DFT results

BaSn2Sb2 (space group No. 166) by r2SCAN+rVV10 → mean Bader charge (Ba) 1.23 e, mean Bader charge (Sn) 0.35 e, mean Bader charge (Sb) -0.97 e
Nb3Rh4In (space group Pmma) by r2SCAN meta-GGA → mean Bader charge (Nb) 1.14 e, mean Bader charge (Rh) -0.95 e, mean Bader charge (In) 0.38 e
La2Pd9Ag (space group No. 123) by r2SCAN meta-GGA → mean Bader charge (La) 1.47 e, mean Bader charge (Pd) -0.34 e, mean Bader charge (Ag) 0.15 e
BaNd2In2O7 (space group No. 136) by r2SCAN meta-GGA → mean Bader charge (Ba) 1.56 e, mean Bader charge (Nd) 2.18 e, mean Bader charge (In) 1.93 e, mean Bader charge (O) -1.40 e
NbCl4F (space group No. 2) by r2SCAN+rVV10 → mean Bader charge (Nb) 2.58 e, mean Bader charge (Cl) -0.46 e, mean Bader charge (F) -0.73 e
Rb2CaMnBr6 (space group No. 148) by r2SCAN+U+rVV10 → mean Bader charge (Rb) 0.87 e, mean Bader charge (Ca) 1.55 e, mean Bader charge (Mn) 1.38 e, mean Bader charge (Br) -0.78 e
Na2Tl3OsO6 (space group No. 12) by r2SCAN meta-GGA → mean Bader charge (Na) 0.89 e, mean Bader charge (Tl) 0.75 e, mean Bader charge (Os) 2.63 e, mean Bader charge (O) -1.11 e
Sc5RuAl4 (space group No. 123) by r2SCAN meta-GGA → mean Bader charge (Sc) 1.35 e, mean Bader charge (Ru) -1.88 e, mean Bader charge (Al) -1.22 e
RhTe (space group P21/c) by r2SCAN meta-GGA → mean Bader charge (Rh) -0.22 e, mean Bader charge (Te) 0.22 e
YPd5Sn (space group P4/mmm) by r2SCAN meta-GGA → mean Bader charge (Y) 1.74 e, mean Bader charge (Pd) -0.50 e, mean Bader charge (Sn) 0.76 e
LiPaNS (space group R-3m) by r2SCAN meta-GGA → mean Bader charge (Li) 0.87 e, mean Bader charge (Pa) 2.31 e, mean Bader charge (N) -1.66 e, mean Bader charge (S) -1.52 e
Sr3Ga2 (space group No. 15) by r2SCAN meta-GGA → mean Bader charge (Sr) 1.20 e, mean Bader charge (Ga) -1.80 e
Sc5Fe2Cu (space group I4/mcm) by r2SCAN meta-GGA → mean Bader charge (Sc) 1.30 e, mean Bader charge (Fe) -2.01 e, mean Bader charge (Cu) -2.47 e
Cs2Se3S2 (space group No. 12) by r2SCAN+rVV10 → mean Bader charge (Cs) 0.81 e, mean Bader charge (Se) -0.20 e, mean Bader charge (S) -0.51 e
NiPt5Zn2 (space group No. 55) by r2SCAN meta-GGA → mean Bader charge (Ni) 0.41 e, mean Bader charge (Pt) -0.39 e, mean Bader charge (Zn) 0.77 e
VO2Te (space group No. 12) by r2SCAN+U+rVV10 → mean Bader charge (V) 2.17 e, mean Bader charge (O) -1.14 e, mean Bader charge (Te) 0.12 e
YTaFe4 (space group No. 216) by r2SCAN meta-GGA → mean Bader charge (Y) 1.48 e, mean Bader charge (Ta) 0.51 e, mean Bader charge (Fe) -0.50 e
Mg3HfZr3 (space group No. 176) by r2SCAN meta-GGA → mean Bader charge (Mg) 1.19 e, mean Bader charge (Hf) -1.16 e, mean Bader charge (Zr) -0.79 e
FeTaO4 (space group No. 35) by r2SCAN+U → mean Bader charge (Fe) 1.99 e, mean Bader charge (Ta) 3.05 e, mean Bader charge (O) -1.26 e
K3LiTh2O6 (space group No. 12) by r2SCAN meta-GGA → mean Bader charge (K) 0.82 e, mean Bader charge (Li) 0.92 e, mean Bader charge (Th) 2.63 e, mean Bader charge (O) -1.44 e
BaCaAuTe3 (space group No. 63) by r2SCAN+rVV10 → mean Bader charge (Ba) 1.40 e, mean Bader charge (Ca) 1.45 e, mean Bader charge (Au) -0.39 e, mean Bader charge (Te) -0.82 e
Rb2Sn2Te3 (space group C2/c) by r2SCAN+rVV10 → mean Bader charge (Rb) 0.79 e, mean Bader charge (Sn) 0.57 e, mean Bader charge (Te) -0.91 e
Ba2Pd5B4 (space group No. 12) by r2SCAN meta-GGA → mean Bader charge (Ba) 1.29 e, mean Bader charge (Pd) -0.35 e, mean Bader charge (B) -0.21 e
Ca4Te3I2 (space group No. 12) by r2SCAN+rVV10 → mean Bader charge (Ca) 1.49 e, mean Bader charge (Te) -1.45 e, mean Bader charge (I) -0.80 e
Eu2GeMoO8 (space group No. 82) by r2SCAN meta-GGA → mean Bader charge (Eu) 2.18 e, mean Bader charge (Ge) 2.45 e, mean Bader charge (Mo) 2.80 e, mean Bader charge (O) -1.20 e
Cs3RbTl2I6 (space group No. 12) by r2SCAN+rVV10 → mean Bader charge (Cs) 0.81 e, mean Bader charge (Rb) 0.82 e, mean Bader charge (Tl) 0.61 e, mean Bader charge (I) -0.74 e
Pt4Si (space group No. 87) by r2SCAN meta-GGA → mean Bader charge (Pt) -0.42 e, mean Bader charge (Si) 1.69 e
La3Ag11 (space group No. 71) by r2SCAN meta-GGA → mean Bader charge (La) 1.56 e, mean Bader charge (Ag) -0.43 e
Y2Fe3Ge4 (space group No. 64) by r2SCAN meta-GGA → mean Bader charge (Y) 1.61 e, mean Bader charge (Fe) 0.06 e, mean Bader charge (Ge) -0.85 e
Cs3Pb2CuF9 (space group No. 12) by r2SCAN+U → mean Bader charge (Cs) 0.91 e, mean Bader charge (Pb) 1.58 e, mean Bader charge (Cu) 1.41 e, mean Bader charge (F) -0.81 e
Sc8CAs3Te4 (space group No. 166) by r2SCAN meta-GGA → mean Bader charge (Sc) 1.63 e, mean Bader charge (C) -2.34 e, mean Bader charge (As) -1.84 e, mean Bader charge (Te) -1.30 e
La2Cu3Si3 (space group No. 38) by r2SCAN meta-GGA → mean Bader charge (La) 1.52 e, mean Bader charge (Cu) -0.38 e, mean Bader charge (Si) -0.64 e